First-principles data

a-InGaZnO4 cooled at a rate of 270 × 10¹² K/s, O atom (bonded to 1 In, 1 Ga and 1 Zn; 3.84 Å from the defect) at an O vacancy holding one H (charge +1; as H on metal; the missing O was bonded to 2 In and 2 Zn; nearest metals In at 1.9 Å, In at 2.4 Å, Zn at 2.8 Å, Zn at 2.8 Å and Zn at 3.0 Å)
functional: LAK on r²SCAN geometries
remark: such values missed their lab check; a learned potential made the glass
¹⁷O quadrupolar coupling constant C_Q: 4.09 MHz